UNa₂O₄ (Cmmm, no. 65) by r²SCAN+rVV10 -> density 5.23 g/cm³, energy above competing phases 70 meV/atom, cohesive energy 5.57 eV/atom; vs experiment: density = 5.71 g/cm³ (orthorhombic)
ScZrCN (P4/mmm) by r2SCAN -> density 5.48 g/cm³, energy above competing phases 54 meV/atom, cohesive energy 7.07 eV/atom, states at Fermi level 0.06 per eV per atom
TaAgO₃ (R-3c, no. 167) by r2SCAN -> density 9.23 g/cm³, energy above competing phases -1 meV/atom, cohesive energy 6.10 eV/atom; vs experiment: TaAgO3 (perovskite type): density = 9.244 g/cm³ (X-ray cell volume)
TiNF (Pbcm, no. 57) by r2SCAN -> density 4.31 g/cm³, energy above competing phases 24 meV/atom, cohesive energy 5.94 eV/atom